First-principles data

## orthorhombic CaAgGa₄ (space group Cmcm)
DFT (r2SCAN) results
mean Bader basin volume (Ca): 14.0 Å³
mean Bader basin volume (Ag): 21.2 Å³
mean Bader basin volume (Ga): 20.2 Å³